amorphous In-Zn-O with In:Zn = 1:3, metal with a share of the trapped electrons at interstitial H (charge -1; with two electrons trapped on metals) / LAK ΔSCF on r²SCAN geometries (remark: not checked against measurements; a learned potential made the glass; most sites may ionize in a larger cell; some sites include a lasting rearrangement of the glass; most sites are probably less stable than at charge +1) / dispersion (1 s.d.) of zinc 2p core-level shifts among the 20 such sites occupied by zinc 0.33 eV
amorphous Ga-Zn-O with Ga:Zn = 1:2, metal atom (of those within 4 Å) whose 1s level changes most at interstitial H (charge +1) / HSE06 ΔSCF on r²SCAN geometries (remark: not checked against measurements; a learned potential made the glass; some sites include a lasting rearrangement of the glass) / dispersion (1 s.d.) of zinc 2p core-level shifts among the 17 such sites occupied by zinc 0.41 eV